Calculated properties

1. reaction MoF6* + B* → MoF5* + BF* on Mo(110) precovered with 23.2 B per nm², simulation cell of 1.12 nm² in the surface plane: rev-vdW-DF2 (remark: this method missed its lab check on clean surfaces' barriers; the path's real top is probably higher; only an estimate, as no saddle converged) activation barrier with respect to the separately adsorbed reactants 0.30 eV